Calculated properties

GaBN2 (space group P3m1) by MS2 → theoretical electronic band gap 3.13 eV
BAlP₂ (space group P4̄m2), +3% shear strain between [110] and [001] by HSE06@PBE → theoretical electronic band gap 1.26 eV
PbRuO₃ (space group Pm3̄m), at 7.5 GPa by DFT (PBE) → theoretical electronic band gap 0.00 eV
AuAg₃ (space group P6̄m2) by LAK → theoretical electronic band gap 0.00 eV
Heusler Ru₂MnSn by DFT (LDA) (remark: not the ground state) → theoretical electronic band gap 0.00 eV
Ti₂SSe₃, 2D form, on the lattice of Sn2SSe3 by DFT (PBE) → theoretical electronic band gap 0.47 eV
Sn₂Ge₃Si₇ (space group Cm), +3% uniaxial strain along [001], other dimensions held by DFT (r2SCAN) → theoretical electronic band gap 0.00 eV
HfZr3O8 (space group P-4m2), -3% uniaxial strain along [001] by GW (G₀W₀@PBE) → theoretical electronic band gap 5.33 eV